First-principles data

According to DFT (r2SCAN), HfV4W (F-43m) has an absorption cross section per particle volume (C_abs/V) for a small sphere immersed in water, 400 to 700 nm of 9.6 μm²/μm³ and an absorption cross section per particle volume (C_abs/V) for a small sphere immersed in water, 700 to 1350 nm of 3.1 μm²/μm³.
According to DFT (r2SCAN), LaOPPt (P4/nmm) has an absorption cross section per particle volume (C_abs/V) for a small sphere immersed in water, 400 to 700 nm of 10 μm²/μm³ and an absorption cross section per particle volume (C_abs/V) for a small sphere immersed in water, 700 to 1350 nm of 17 μm²/μm³.
At the DFT (r2SCAN) level, Ca2GaNi4P3 (P-4m2) shows an absorption cross section per particle volume (C_abs/V) for a small sphere immersed in water, 400 to 700 nm of 28 μm²/μm³ and an absorption cross section per particle volume (C_abs/V) for a small sphere immersed in water, 700 to 1350 nm of 7.3 μm²/μm³.
According to r2SCAN+rVV10, Ag4Sn3Te8 (R-3m) has an absorption cross section per particle volume (C_abs/V) for a small sphere immersed in water, 400 to 700 nm of 7.4 μm²/μm³ and an absorption cross section per particle volume (C_abs/V) for a small sphere immersed in water, 700 to 1350 nm of 7.4 μm²/μm³.
At the DFT (r2SCAN) level, dinickel silicide (Cmcm) shows an absorption cross section per particle volume (C_abs/V) for a small sphere immersed in water, 400 to 700 nm of 21 μm²/μm³ and an absorption cross section per particle volume (C_abs/V) for a small sphere immersed in water, 700 to 1350 nm of 4.7 μm²/μm³.
At the DFT (r2SCAN) level, Ag4Pd5Pt (P4/mmm) shows an absorption cross section per particle volume (C_abs/V) for a small sphere immersed in water, 400 to 700 nm of 21 μm²/μm³ and an absorption cross section per particle volume (C_abs/V) for a small sphere immersed in water, 700 to 1350 nm of 4.5 μm²/μm³.
At the DFT (r2SCAN) level, Pt6Zn5Ge (Immm) shows an absorption cross section per particle volume (C_abs/V) for a small sphere immersed in water, 400 to 700 nm of 23 μm²/μm³ and an absorption cross section per particle volume (C_abs/V) for a small sphere immersed in water, 700 to 1350 nm of 4.6 μm²/μm³.
According to DFT (r2SCAN), Au4Cu3Ga (Pmma) has an absorption cross section per particle volume (C_abs/V) for a small sphere immersed in water, 400 to 700 nm of 26 μm²/μm³ and an absorption cross section per particle volume (C_abs/V) for a small sphere immersed in water, 700 to 1350 nm of 1.5 μm²/μm³.
According to DFT (r2SCAN), Mg2Zr2Zn (I4/mmm) has an absorption cross section per particle volume (C_abs/V) for a small sphere immersed in water, 400 to 700 nm of 15 μm²/μm³ and an absorption cross section per particle volume (C_abs/V) for a small sphere immersed in water, 700 to 1350 nm of 5.0 μm²/μm³.
According to DFT (r2SCAN), Pd2Si (R-3m) has an absorption cross section per particle volume (C_abs/V) for a small sphere immersed in water, 400 to 700 nm of 23 μm²/μm³ and an absorption cross section per particle volume (C_abs/V) for a small sphere immersed in water, 700 to 1350 nm of 6.5 μm²/μm³.
According to DFT (r2SCAN), P2S3SbSc6 (C2/m) has an absorption cross section per particle volume (C_abs/V) for a small sphere immersed in water, 400 to 700 nm of 15 μm²/μm³ and an absorption cross section per particle volume (C_abs/V) for a small sphere immersed in water, 700 to 1350 nm of 16 μm²/μm³.
According to DFT (r2SCAN), Ba3Au2In (P4/mmm) has an absorption cross section per particle volume (C_abs/V) for a small sphere immersed in water, 400 to 700 nm of 40 μm²/μm³ and an absorption cross section per particle volume (C_abs/V) for a small sphere immersed in water, 700 to 1350 nm of 8.6 μm²/μm³.
At the DFT (r2SCAN) level, Ga3Ni2Sr3 (Cmcm) shows an absorption cross section per particle volume (C_abs/V) for a small sphere immersed in water, 400 to 700 nm of 27 μm²/μm³ and an absorption cross section per particle volume (C_abs/V) for a small sphere immersed in water, 700 to 1350 nm of 6.7 μm²/μm³.
At the DFT (r2SCAN) level, Lu5NiPb3 (P6_3/mcm) shows an absorption cross section per particle volume (C_abs/V) for a small sphere immersed in water, 400 to 700 nm of 15 μm²/μm³ and an absorption cross section per particle volume (C_abs/V) for a small sphere immersed in water, 700 to 1350 nm of 6.2 μm²/μm³.
According to DFT (r2SCAN), GeRuV6 (Pm-3) has an absorption cross section per particle volume (C_abs/V) for a small sphere immersed in water, 400 to 700 nm of 11 μm²/μm³ and an absorption cross section per particle volume (C_abs/V) for a small sphere immersed in water, 700 to 1350 nm of 2.7 μm²/μm³.
According to DFT (r2SCAN), Si6SrY2 (P6/mmm) has an absorption cross section per particle volume (C_abs/V) for a small sphere immersed in water, 400 to 700 nm of 18 μm²/μm³ and an absorption cross section per particle volume (C_abs/V) for a small sphere immersed in water, 700 to 1350 nm of 3.5 μm²/μm³.